Simulation summary

Cs2TiCl4Br2 (C2/m, no. 12) (using the Cs2HfCl4Br2 cell parameters) was studied in PBEsol (remark: without LO-TO splitting), where its highest optical phonon frequency at Γ equals 322 cm⁻¹.
SnB2TiO6 (R-3, no. 148) was studied in MACE-MPA-0 (machine-learned potential) (remark: without LO-TO splitting), where its highest optical phonon frequency at Γ equals 1156 cm⁻¹.
Pb6HgSTe6 (R3m, no. 160) was studied in MACE-MPA-0 (machine-learned potential) (remark: without LO-TO splitting), where its highest optical phonon frequency at Γ equals 204 cm⁻¹.
SrScCuTe3 (P21/m) was studied in r2SCAN (remark: without LO-TO splitting), where its highest optical phonon frequency at Γ equals 233 cm⁻¹.